amorphous SiO2 with 4.1 OH per nm², band of the bend of OH bonded to Si (mixed with the Si-O stretch of OH bonded to Si; motion of the slab's own bonds; the lower in wavenumber of 2 such; one mode per cell) at the reacting site before the step O-H* + SiHCl3 → O-SiHCl2* + HCl, 1.5 nm² cell by r2SCAN+rVV10 (remark: one small patch, and a learned potential made the glass; less sure, as it couples to atoms that were held) -> portion of the band attributable to the stated motion 62 %